First-principles data

vacancy-ordered double perovskite cesium hexachlorotellurate(IV) (Fm-3m), gap: HSE06, wavelength: 589, thickness: 500 by an independent-particle absorption spectrum (r²SCAN+rVV10, shifted to HSE06's gap) -> calculated absorption onset offset E_onset − Eg 0.23 eV, polarization anisotropy of the absorption onset 0.00 eV, abs. coeff. (589 nm) 0.00 per μm, theoretical maximum solar cell efficiency for a film 500 nm thick 1.1 %, constringence 12.3
antimony selenide iodide (P3m1), gap: own, wavelength: 589, thickness: 500 by r²SCAN+D4 -> calculated absorption onset offset E_onset − Eg 0.07 eV, calculated Kane energy at the minimum direct band gap 2.00 eV, polarization anisotropy of the absorption onset 0.00 eV, abs. coeff. (589 nm) 21.10 per μm, theoretical maximum solar cell efficiency for a film 500 nm thick 30.5 %, refractive index at 589 nm 4.20
GaRhO3 (R-3), gap: HSE06, wavelength: 589, thickness: 500 by an independent-particle absorption spectrum (r²SCAN, shifted to HSE06's gap) -> calculated absorption onset offset E_onset − Eg 0.04 eV, refractive index at 589 nm 2.49, birefringence value (Δn) at λ = 589 nm 0.079
Ba2CdH6 (Fm-3m), gap: own, wavelength: 589, thickness: 500 by an independent-particle absorption spectrum (r²SCAN, shifted to LDA's gap) -> calculated absorption onset offset E_onset − Eg 0.18 eV, polarization anisotropy of the absorption onset 0.00 eV, abs. coeff. (589 nm) 4.78 per μm, theoretical maximum solar cell efficiency for a film 500 nm thick 27.0 %
RbLiSn2P2 (P-3m1), gap: HSE06, wavelength: 589, thickness: 500 by an independent-particle absorption spectrum (r²SCAN, shifted to HSE06's gap) -> calculated absorption onset offset E_onset − Eg 0.24 eV, polarization anisotropy of the absorption onset 0.96 eV, abs. coeff. (589 nm) 16.99 per μm, theoretical maximum solar cell efficiency for a film 500 nm thick 18.3 %, refractive index at 589 nm 3.77, birefringence value (Δn) at λ = 589 nm 1.028
Ba2Mg3GeSb2 (P63/mmc), gap: HSE06, wavelength: 589, thickness: 50 by an independent-particle absorption spectrum (r²SCAN, shifted to HSE06's gap) -> calculated absorption onset offset E_onset − Eg 0.42 eV, refractive index at 589 nm 3.29, birefringence value (Δn) at λ = 589 nm 0.361
ilmenite-type CuVO3 (R-3), gap: HSE06, wavelength: 589, thickness: 500 by an independent-particle absorption spectrum (r²SCAN, shifted to HSE06's gap) -> calculated absorption onset offset E_onset − Eg 0.03 eV, refractive index at 589 nm 3.97, birefringence value (Δn) at λ = 589 nm 0.321
LiGeBr3 (R-3), gap: G0W0, wavelength: 589, thickness: 500 by an independent-particle absorption spectrum (r²SCAN+rVV10, shifted to G0W0's gap) -> calculated absorption onset offset E_onset − Eg 0.05 eV, refractive index at 589 nm 2.18, birefringence value (Δn) at λ = 589 nm 0.004
rock-salt CsF (Fm-3m), gap: HSE06, wavelength: 589, thickness: 500 by an independent-particle absorption spectrum (r²SCAN, shifted to HSE06's gap) -> calculated absorption onset offset E_onset − Eg 0.56 eV, polarization anisotropy of the absorption onset 0.00 eV
Rb2ZnO2 (I4/mmm), gap: HSE06, wavelength: 291, thickness: 500 by an independent-particle absorption spectrum (r²SCAN+rVV10, shifted to HSE06's gap) -> calculated absorption onset offset E_onset − Eg 0.92 eV, refractive index at 291 nm 1.98, birefringence value (Δn) at λ = 291 nm 0.343
RuOsGe3 (Pbcn), gap: HSE06, wavelength: 589, thickness: 500 by an independent-particle absorption spectrum (r²SCAN+rVV10, shifted to HSE06's gap) -> calculated absorption onset offset E_onset − Eg 0.47 eV, refractive index at 589 nm 5.60, birefringence value (Δn) at λ = 589 nm 0.506
LiSrSb (Pnma), gap: HSE06, wavelength: 589, thickness: 500 by an independent-particle absorption spectrum (r²SCAN+rVV10, shifted to HSE06's gap) -> calculated absorption onset offset E_onset − Eg 0.58 eV, polarization anisotropy of the absorption onset 0.43 eV, abs. coeff. (589 nm) 4.59 per μm, theoretical maximum solar cell efficiency for a film 500 nm thick 19.0 %, refractive index at 589 nm 3.62, birefringence value (Δn) at λ = 589 nm 0.051